First-principles data

formula  symmetry  functional  lowest optical-branch frequency at the BZ center (negative for an imaginary mode) [cm^-1]
MgSn₅Te₆ (magnesium tin telluride)  #12  GGA-PBEsol  48.09
RuCuZn2  R-3m  SevenNet-l3i5 (machine-learned potential)  64.07
Ba-Au-In-Bi compound BaAu₂InBi  #119  GGA-PBEsol  35.63
Ba-Mg-Cu compound BaMgCu₂  #194  PET-MAD-S 1.6 (machine-learned potential)  38.02
Cu₂S₂SeSn  #36  PET-OMat-S (machine-learned potential)  45.85
Hf₂ZrO (hafnium zirconium oxide)  #52  GGA-PBEsol  72.43
Mn-Fe-Co compound Mn₅FeCo₆  #65  PET-OMat-S (machine-learned potential)  145.3
Ba-Mg-Zn compound Ba₃Mg₂Zn  #123  GGA-PBEsol  49.81
Sr₂PdO₄ (strontium palladium oxide)  #55  MACE-MPA-0+D3(BJ) (machine-learned potential)  66.30
Sr-Ni compound Sr₂Ni₃  #71  PET-OMat-S (machine-learned potential)  90.97
Y-Sc-Pt compound YScPt  #189  GGA-PBEsol  54.55
V-Co compound V₄Co₅  #139  MEAM (force field)  124.0